N1 Ti3 Zn1 (P6_3/mmc, #194)
functional: PET-OMAD-S (machine-learned potential)
formation enthalpy: -0.89 eV atom⁻¹

Hf2 Mg3 N6 Ta1 (C2/m, #12)
functional: DFT (r2SCAN)
formation enthalpy: -1.52 eV atom⁻¹

Nb2Te (C2/m)
functional: SevenNet-l3i5 (machine-learned potential)
formation enthalpy: -0.27 eV atom⁻¹

TaW2Sn (Ama2)
functional: MACE-MPA-0 (machine-learned potential)
formation enthalpy: 0.16 eV atom⁻¹

Y3MnAl3SiGe (P-6)
functional: DFT (PBEsol)
formation enthalpy: -0.66 eV atom⁻¹

F1 Ga1 Mo1 O4 (P4/nmm, #129)
functional: DFT-LDA
remark: doubtful: it includes the strain energy of another functional's geometry
formation enthalpy: -2.32 eV atom⁻¹

Ba1 Mg1 O8 S2 (R-3, #148)
functional: hybrid DFT (HSE06)
formation enthalpy: -2.26 eV atom⁻¹

Ta2MoGa2 (P4/mbm)
functional: BLYP
remark: doubtful: it includes the strain energy of another functional's geometry
formation enthalpy: -0.02 eV atom⁻¹

As1 Ba1 P1 Sb1 (C2, #5)
functional: MACE-MPA-0 (machine-learned potential)
formation enthalpy: -0.57 eV atom⁻¹

ordered Cs2PbCl2I1.5Br0.5 (Amm2, #38)
functional: DFT (PBEsol)
formation enthalpy: -1.57 eV atom⁻¹

Ir1 Ru1 (P-6m2, #187)
functional: rev-vdW-DF2
remark: doubtful: it includes the strain energy of another functional's geometry
formation enthalpy: -0.01 eV atom⁻¹

La1 O4 Te4 Y3 (C2, #5)
functional: SevenNet-0 (machine-learned potential)
formation enthalpy: -2.40 eV atom⁻¹

Bi1 Ir1 O6 Sr2 (P-1, #2)
functional: hybrid DFT (HSE06)
remark: not the ground state; doubtful
formation enthalpy: -1.69 eV atom⁻¹

Rh6NiPt (Cmmm)
functional: PET-OMat-S (machine-learned potential)
formation enthalpy: 0.01 eV atom⁻¹

Ba6ZnIn3Ge4 (C2)
functional: PET-MAD-S 1.6 (machine-learned potential)
formation enthalpy: -0.66 eV atom⁻¹

Co1 Fe2 Ni2 (R-3m, #166)
functional: r2SCAN+rVV10
remark: doubtful: it includes the strain energy of another functional's geometry
formation enthalpy: 0.00 eV atom⁻¹

CsZnI3 (C2/m)
functional: WC
remark: doubtful: it includes the strain energy of another functional's geometry
formation enthalpy: -1.16 eV atom⁻¹

Cu2 Se2 Si1 Te2 Zn1 (C2, #5)
functional: MACE-MPA-0 (machine-learned potential)
formation enthalpy: -0.29 eV atom⁻¹

Ga1 Ni1 V1 (P6_3/mmc, #194)
functional: MACE-MPA-0 (machine-learned potential)
formation enthalpy: -0.31 eV atom⁻¹

Ag1 Cu1 Hg1 S4 Si1 (Pc, #7)
functional: optPBE-vdW
remark: doubtful: it includes the strain energy of another functional's geometry
formation enthalpy: -0.43 eV atom⁻¹

Al3 As2 Sb1 (Pmn2_1, #31)
functional: DFT (PBEsol)
formation enthalpy: -0.31 eV atom⁻¹

NbCr6Ge6 (P6/mmm)
functional: SCAN
remark: doubtful: it includes the strain energy of another functional's geometry
formation enthalpy: -0.12 eV atom⁻¹

Cu1 S6 Sc5 Se2 (R3m, #160)
functional: DFT-LDA
remark: doubtful: it includes the strain energy of another functional's geometry
formation enthalpy: -1.81 eV atom⁻¹

ordered CdSe0.125Te0.875 (Pmm2, #25)
functional: DFT (PBEsol)
formation enthalpy: -0.40 eV atom⁻¹

Cu1 Ni1 Y1 (Pmma, #51)
functional: DFT (r2SCAN)
formation enthalpy: -0.30 eV atom⁻¹

Re1 S4 Zr1 (C2/m, #12)
functional: hybrid DFT (HSE06)
remark: doubtful: it includes the strain energy of another functional's geometry
formation enthalpy: -0.98 eV atom⁻¹

Hf1 Se3 Te3 Zr2 (Cm, #8)
functional: r2SCAN+D3(BJ)
formation enthalpy: -1.29 eV atom⁻¹

Ca1 Sn2 (R-3m, #166)
functional: DFT (PBEsol)
formation enthalpy: -0.50 eV atom⁻¹

RbK2TiCl6 (R-3)
functional: DFT (r2SCAN)
formation enthalpy: -2.13 eV atom⁻¹

Al2 Nb1 Pt3 (P4/mmm, #123)
functional: r2SCAN+SOC
remark: doubtful: it includes the strain energy of another functional's geometry
formation enthalpy: -0.88 eV atom⁻¹

Cd2Zn8Se3S5Te2 (C2)
functional: DFT-LDA
remark: doubtful: it includes the strain energy of another functional's geometry
formation enthalpy: -0.63 eV atom⁻¹

Mg2Y3 (P4/mmm)
functional: BEEF-vdW
remark: doubtful: it includes the strain energy of another functional's geometry
formation enthalpy: -0.07 eV atom⁻¹